Simulation summary

r2SCAN+rVV10 predicts that the reaction O-GaMe2* + MeNH2 → O-GaMe(NHMe)* + CH4 (co-reactant's ligand exchange; following O-H* + GaMe3 → O-GaMe2* + CH4; the grafted Ga is bonded to one O and one OH of the surface) on α-cristobalite SiO2(101) with 4.9 single silanols per nm² (1.63 nm² cell) has a zero-point correction to the activation barrier (from the adsorbed state) of -0.12 eV, a zero-point correction to the transition-state energy (relative to the separated reactants) of -0.07 eV and a zero-point correction to the reaction energy (from the separated reactants to the separated products) of -0.08 eV.
r2SCAN+rVV10 predicts that the etch step (*Ge)2GeI2 → the surface without it + GeI2(g) (GeI2 leaving; once the site has reacted with 1 HI) on H-terminated Ge(111) with one H per top-layer Ge atom (1.25 nm² cell) (remark: the saddle may be that of another motion) has a zero-point correction to the activation barrier of -0.06 eV.
r2SCAN+rVV10 gives the etch step (*N)2(*NH)SiF + HF(g) + H2O(g) → (*N)2SiF2···*NH2 + H2O(g) (HF adding across the Si-N back bond (to *NH), with H2O as the proton's relay; biaxially strained by -4%) on β-Si3N4(0001) slab capped with 6.0 NH2/nm² and 6.0 NH/nm² (1.38 nm² cell) (remark: other bonds change too) a zero-point correction to the activation barrier (from the adsorbed state) of 0.03 eV, a zero-point correction to the transition-state energy (relative to the separated reactants) of 0.17 eV and a zero-point correction to the reaction energy (from the separated reactants to the separated products) of 0.14 eV.
r2SCAN+rVV10 predicts that the etch step (*Si)2(*SiCl)SiCl + CF3(g) → (*Si)(*SiCl)SiCl(CF3) + *Si• (CF3• breaking the Si-Si back bond) on Si(100)-(2×1), with one Cl on each dimer atom (1.18 nm² cell) has a zero-point correction to the activation barrier (from the adsorbed state) of -0.01 eV, a zero-point correction to the transition-state energy (relative to the separated reactants) of 0.01 eV, a zero-point correction to the adsorption energy before reaction of 0.02 eV and a zero-point correction to the reaction energy (from the separated reactants to the product) of 0.03 eV.